With PBEsol on HSE06 geometries, we obtain for the vacancy-carbon pair (V$_{O}$–C$_{O}$) in ordered Hf$_{0.5}$Zr$_{0.5}$O$_{2}$ [Pc] (polar orthorhombic phase, Hf and Zr in alternate (001) planes, charge +3, spin 1/2, on the O site with 1 Hf and 2 Zr at a mean 2.11 Å and the O site with 2 Hf and 1 Zr at a mean 2.11 Å, about C1 symmetry, nucleus: Zr with 6 O at 2.04 to 2.28 Å and 1 C at 2.27 Å, 2.27 Å from the atom with the most spin) a quadrupole coupling eQVzz/h of ⁹¹Zr of -62.8 MHz and a net spin on the atom (in its Voronoi cell) of 0.061 electrons.
Calculations on a vacancy on the oxygen sublattice (V$_{O}$) in zircon-type ZrSiO$_{4}$ (charge -1, spin 1/2, about Cs symmetry, nucleus: Zr with 7 O at 2.21 to 2.37 Å, with the most spin) with r2SCAN on HSE06 geometries (remark: not checked against measurements) yield a quadrupole coupling eQVzz/h of ⁹¹Zr of 37.6 MHz.